{"compound": "CrTiCN", "space_group": "P4/mmm, No. 123", "system": "-3% uniaxial strain along [100]", "method": "DFT-r2SCAN", "remark": "not the ground state", "magnetization M [μB/atom]": 0.70}
{"compound": "WMoS3Te", "space_group": "P3m1", "system": "+3% biaxial strain in the (0001) plane", "method": "PBE+D3(BJ)", "remark": "without LO-TO splitting", "maximum zone-center phonon frequency (no LO-TO splitting) [1/cm]": 433}
{"compound": "RuFe3Si4", "space_group": "R3, No. 146", "method": "DFT-PBEsol", "E_f [eV/atom]": -0.63}
{"compound": "WSTe", "space_group": "R3m, No. 160", "method": "optB88-vdW", "cell volume per atom [Å³ per atom]": 22.2}
{"compound": "HfW2ZrO8", "space_group": "P2/m", "method": "DFT-PBEsol", "bulk modulus B [GPa]": 232}
{"compound": "AlCl3", "space_group": "C2/m", "system": "-0.75% biaxial strain in the (001) plane", "method": "HSE06@PBE", "computed min. direct gap [eV]": 6.675}
{"compound": "Sn4C3Ge", "space_group": "R3m, No. 160", "method": "DFT (LDA)", "average DOS within approximately ±0.2 eV of the Fermi level [states/eV per atom]": 0.188}
{"compound": "ZrGe2SiO8", "space_group": "P1, No. 1", "method": "DFT-PBEsol", "density [g/cc]": 3.200, "mean distance to the closest neighbouring atom [Å]": 1.719, "unit cell dimension a [Å]": 7.378, "length of lattice vector b [Å]": 7.415, "c [Å]": 9.054}
{"compound": "anatase hafnium dioxide", "experiment": "HfO2 (amorphous): band gap = 5.7 eV (electron energy loss spectroscopy)", "method": "HSE06@PBE", "computed energy gap [eV]": 6.34}
{"compound": "PtPdGeSi", "space_group": "P2_1, No. 4", "method": "DFT-PBE", "avg. NN distance at the Pd site (12 neighbors) [Å]": 2.976}
{"compound": "rock-salt lead(II) telluride", "system": "+1% biaxial strain in the (001) plane", "method": "WC", "strain energy E_s [meV per atom]": 2.632, "mean in-plane normal stress in the tension-positive convention [GPa]": 1.237}
{"compound": "KBiHf2O6", "space_group": "Amm2", "system": "at 8 GPa", "method": "DFT-PBEsol", "unit cell dimension a [Å]": 8.119, "length of lattice vector b [Å]": 5.670, "c [Å]": 5.764, "density [g/cc]": 8.775, "mean distance to the closest neighbouring atom [Å]": 2.105, "avg. NN distance at the Bi site (12 neighbors) [Å]": 2.783}
{"compound": "In3Al5N8", "space_group": "Cm, No. 8", "method": "DFT-PBEsol", "cell volume per atom [Å³ per atom]": 12.2}
{"compound": "Mg3CdZn2O6", "space_group": "Cm, No. 8", "method": "DFT-PBE", "remark": "doubtful", "m_h* (harmonic average over directions) [m_e]": 0.988}
{"compound": "AlB3N2P2", "space_group": "R3m, No. 160", "system": "at 9 GPa", "method": "GFN1-xTB (tight binding)", "m_h* (harmonic average over directions) [m_e]": 0.353}
{"compound": "Ba2Mn2Sb2O", "space_group": "P6_3/mmc, No. 194", "system": "+2% biaxial strain in the (0001) plane", "method": "DFT-PBEsol", "average DOS within approximately ±0.4 eV of the Fermi level [states/eV per atom]": 0.461, "near-E_F spin polarization [%]": -44.14, "largest local spin magnetic moment μ_spin [μ_B]": 4.077, "strain energy E_s [meV per atom]": 6.334, "mean in-plane normal stress in the tension-positive convention [GPa]": 1.947}
{"compound": "GaAlN2", "space_group": "P3m1, No. 156", "method": "DFT-PBEsol", "θ_D^el [K]": 725.6}
{"compound": "Mg2STe", "space_group": "P-4m2, No. 115", "method": "DFT-PBE", "lowest Γ-point phonon frequency excluding acoustic modes (imaginary reported as negative) [1/cm]": 89.23}
{"compound": "BAl5P6", "space_group": "Cm, No. 8", "method": "PET-OMAD-S (machine-learned potential)", "cell volume per atom [Å³ per atom]": 18.8}
{"compound": "ZrSSe", "system": "2D sheet, on the lattice of PtSSe", "method": "DFT-PBEsol", "electron affinity [eV]": 5.29}
{"compound": "Ba2SrSn3O9", "space_group": "P4/mmm, No. 123", "method": "DFT-PBEsol", "electron band mass [m_e]": 0.17}
{"compound": "MoNbS4", "space_group": "P-6m2", "system": "on the lattice of MoReS4", "method": "DFT-PBE", "average DOS within approximately ±0.2 eV of the Fermi level [states/eV per atom]": 0.409}
{"compound": "tantalum(V) oxide", "space_group": "Cmmm, No. 65", "system": "+2.4% uniaxial strain along [010]", "method": "SevenNet-l3i5 (machine-learned potential)", "strain energy E_s [meV per atom]": 5.871, "uniaxial stress (tension positive) [GPa]": 5.397}
{"compound": "AuInSe2", "system": "2D sheet", "method": "DFT-PBE", "remark": "doubtful: the gap is so narrow that the bands may be crossed or inverted", "computed min. direct gap [eV]": 0.085}
{"compound": "Ru2RhAgAl4", "space_group": "R-3m, No. 166", "method": "SevenNet-0 (machine-learned potential)", "E_f [eV/atom]": -0.64}
{"compound": "PbGeP2", "space_group": "P3m1, No. 156", "system": "-3.6% biaxial strain in the (0001) plane", "method": "PET-OMat-S+D3(BJ) (machine-learned potential)", "strain energy E_s [meV per atom]": 23.71, "mean in-plane normal stress in the tension-positive convention [GPa]": -4.063}
{"compound": "SnNbS2Se2", "space_group": "P3m1, No. 156", "system": "at 4 GPa", "method": "PBE+D3(BJ)", "cell volume per atom [Å³ per atom]": 19.8}
{"compound": "Ga4As3P", "space_group": "P-43m, No. 215", "method": "DFT-PBE", "lowest Γ-point phonon frequency excluding acoustic modes (imaginary reported as negative) [1/cm]": 76.93}
{"compound": "MgCd2Zn3O6", "space_group": "Cm", "system": "+1.2% biaxial strain in the (100) plane", "method": "DFT (LDA)", "computed energy gap [eV]": 0.43}
{"compound": "Ba2ZrRuO6", "space_group": "Fm-3m", "method": "DFT-r2SCAN", "cell volume per atom [Å³ per atom]": 13.8}
{"compound": "Sr2PbHfO6", "space_group": "Fm-3m", "method": "MACE-MPA-0 (machine-learned potential)", "cell volume per atom [Å³ per atom]": 14.9}
{"compound": "H4MgZnO4", "space_group": "C2/m", "method": "r2SCAN+D3(BJ)", "cell volume per atom [Å³ per atom]": 7.9}